First-principles data

We ran r²SCAN on Li2LaAlO4 (space group I-42m, #121) (+0.8% (110) biaxial strain) and found that its lowest zone-center optical phonon frequency (negative if imaginary) is 172.4 cm-1, its average electronic part of the relative permittivity is 3.531 and its direction-averaged n(0) is 1.879.
When PtAuAgIn (space group P42/mmc, #131) is calculated with r²SCAN, the phonon contribution to the basal-plane electrical resistivity at 300 K is 9.900 μΩ-cm, the c-axis electron-phonon resistivity at 300 K is 8.841 μΩ-cm, the electron-phonon coupling constant λ is 0.373 and the electronic mean free path at T = 300 K is 10.72 nm.
When Pd2PtAu (space group P4/mmm, #123) (in the unit cell of Pd2CoAu) is calculated with PBEsol+SOC, the mean density of states in a window of roughly ±0.2 eV centred on EF is 1.248 states/eV per atom.
We ran GGA-PBEsol on MgCd2ZnTe4 (space group Cm, #8) and found that its computed VBM–CBM gap is 1.0 eV.